Calculations on rhenium replacing aluminum in intermetallic NiAl (No. 221) with RPBE (remark: not checked against measurements; it's magnetic in only some functionals) yield a formation energy relative to that of Re's most stable site (extreme Ni-rich limit, where a native defect costs no energy) of 0.09 eV, a formation energy relative to that of Re's most stable site (extreme Al-rich limit, where a native defect costs no energy) of 1.90 eV and a formation energy relative to that of Re's most stable site (chemical potentials midway between their two extremes) of 1.00 eV.

Calculations on rhenium replacing silicon in cobalt silicide (CoSi) (No. 198) with RPBE (remark: not checked against measurements) yield a formation energy relative to that of Re's most stable site (extreme Co-rich limit, where a native defect costs no energy) of 0.00 eV, a formation energy relative to that of Re's most stable site (extreme Si-rich limit, where a native defect costs no energy) of 3.06 eV and a formation energy relative to that of Re's most stable site (chemical potentials midway between their two extremes) of 1.34 eV.

With PBEsol, we obtain for rhenium replacing silicon in titanium silicide (TiSi₂) (No. 70) (a < b < c axis setting) (remark: not checked against measurements) a formation energy relative to that of Re's most stable site (extreme Ti-rich limit, where a native defect costs no energy) of 0.35 eV, a formation energy relative to that of Re's most stable site (extreme Si-rich limit, where a native defect costs no energy) of 5.64 eV and a formation energy relative to that of Re's most stable site (chemical potentials midway between their two extremes) of 3.00 eV.